Calculated properties

With GGA-PBEsol, we obtain for Sr4Sn2PO7 in Cmm2 (dopants on mutually distant sites) (remark: doubtful: the moment doesn't fit the electron count, so bands are partly filled on this k-mesh) a net spin magnetisation per cell of 0.748 μ_B and a maximum site-projected spin moment of 0.163 μ_B.